Calculations on w-Al0.83Sc0.17N with mutually compensating cation and nitrogen vacancies (2.08% and 2.08% of the respective sublattices) (fully relaxed, single Al39Sc8N47 SQS) with PBEsol yield an a lattice parameter of 3.193 Å and a c lattice parameter of 4.995 Å.
Calculations on Ti on Ge's site in diamond-cubic Ge (space group Fd-3m) (in its lowest form at each charge) with DD-r²SCAN yield a (0/-) CTL above the VBM of 0.42 eV, a pressure coefficient of the energy separation from the VBM up to the (0/-1) level of 11 meV/GPa and a rate of change with pressure of E_C − E_T for the (0/-1) level of 38 meV/GPa. When Ge (Fd-3m) is measured, the defect level above the valence band is 0.028 eV (for Ti, single acceptor, 0/-, substitutional, corrected for Poole-Frenkel effect, DLTS).
With LDA, we obtain for wurtzite-type GaN with scandium substituted on 16.7% of the cation sites ((0001) film, equibiaxial strain -2%, one SQS realization (Ga40Sc8N48), lowest unconstrained path found for polarization switching in 48 f.u.) (remark: not checked against measurements) a barrier height for polarization switching of 114.7 meV per formula unit.
With HSE06 on r²SCAN geometries, we obtain for an O atom (bonded to 3 Ga at 1.84 to 1.92 Å) (the 3rd highest in coupling of 3 such) in amorphous Ga2O3 (defect-free, quenched sample 4) (remark: such values missed their lab check; a learned potential made the glass) a C_Q (e²qQ/h) of ¹⁷O of 3.89 MHz.